{"compound": "Li3Ca2US6", "space_group": "C2/m", "method": "r2SCAN meta-GGA", "U-projected spin moment magnitude from a calculation with spin-orbit coupling [Bohr magnetons]": 1.09}
{"compound": "Y6BiS4", "space_group": "Cmcm", "method": "r2SCAN meta-GGA", "unscreened Drude plasma frequency ħω_p [eV]": 2.43, "minimum principal-axis bare plasma energy ħω_p,min [eV]": 2.24, "lowest plasmon frequency [eV]": 16.85, "Q_LSP (−ε′/ε″) at 633 nm": 0.56, "solar energy absorption of an opaque layer [%]": 44, "luminous transmittance T_lum for a 10 nm thin film [%]": 51}
{"compound": "Au1 Cl8 Cs1 Hg2", "space_group": "P-1", "method": "r2SCAN+rVV10", "Au–Cl nearest-neighbor distance [Å]": 2.31, "Hg–Cl nearest-neighbor distance [Å]": 2.32, "Cs–Cl nearest-neighbor distance [Å]": 3.40}
{"compound": "Tl2Tb2HfSe6", "space_group": "C2/m", "method": "r2SCAN+rVV10", "Hf–Se nearest-neighbor distance [Å]": 2.69, "Tb–Se nearest-neighbor distance [Å]": 2.85, "Tl–Se nearest-neighbor distance [Å]": 3.23}
{"compound": "Ag1 Fe1 O2", "space_group": "C2/c", "method": "r2SCAN+U", "hole effective mass at 9° from the c* axis [m_e]": 0.97, "effective mass of holes at 9° to the a-axis [m_e]": 4.2, "effective hole mass parallel to b [m_e]": 4.3}
{"compound": "Cu2 Hg1 Sn1 Te4", "space_group": "I-42m", "method": "r2SCAN+rVV10", "Cu-site Vzz [×10²¹ V/m²]": -0.57, "ηQ(Cu)": 0.00, "magnitude of CQ(Cu) [MHz]": 3.05, "highest NQR transition frequency for Cu [MHz]": 1.53, "Sn-site Vzz [×10²¹ V/m²]": -1.69, "ηQ(Sn)": 0.00}
{"compound": "O4 Si1 Th1", "space_group": "P21/c", "method": "r2SCAN meta-GGA", "energy separation ΔE to the next valence band [eV]": 0.14}
{"compound": "ZrSnTe", "space_group": "I4/mmm", "method": "r2SCAN meta-GGA", "number of electrons in occupied 5s states per Te atom": 1.7, "centre of gravity of the occupied Te 5s states with respect to the Fermi energy [eV]": -12.37, "number of electrons in occupied 5p states per Te atom": 4.4, "centre of gravity of the occupied Te 5p states with respect to the Fermi energy [eV]": -4.07}
{"compound": "Ho3 Rh9 Si2 Sn3", "space_group": "P-62m", "method": "r2SCAN meta-GGA", "Drude plasma frequency [eV]": 2.41, "RMS Fermi velocity [×10⁵ m/s]": 4.51, "ρλ [×10⁻¹⁶ Ω m²]": 42.1, "smallest intraband plasma frequency [eV]": 1.34, "plasma frequency along the direction where it is highest [eV]": 3.71, "product of resistivity and electron mean free path along the most favourable axis [×10⁻¹⁶ Ω m²]": 18.7}
{"compound": "YCu2Sn2", "space_group": "P21/m", "method": "r2SCAN meta-GGA", "number of electrons in occupied 5p states per Sn atom": 3.1, "centre of gravity of the occupied Sn 5p states with respect to the Fermi energy [eV]": -3.25}
{"compound": "As2 Pd7 Se2", "space_group": "C2/m", "method": "r2SCAN meta-GGA", "Drude plasma frequency [eV]": 3.39, "RMS Fermi velocity [×10⁵ m/s]": 4.58, "ρλ [×10⁻¹⁶ Ω m²]": 20.8, "smallest intraband plasma frequency [eV]": 3.00, "plasma frequency along the direction where it is highest [eV]": 4.02, "product of resistivity and electron mean free path along the most favourable axis [×10⁻¹⁶ Ω m²]": 15.1}
{"compound": "Cl1 H2 O2 Tm1", "space_group": "Pnma", "method": "r2SCAN+rVV10", "number of electrons in occupied 5d states per Tm atom": 1.2, "mean energy of the filled thulium 5d states measured from the valence band edge [eV]": -3.05, "number of electrons in occupied 2p states per O atom": 5.0, "mean energy of the filled oxygen 2p states measured from the valence band edge [eV]": -3.01, "number of electrons in occupied 1s states per H atom": 0.3, "mean energy of the filled hydrogen 1s states measured from the valence band edge [eV]": -5.70}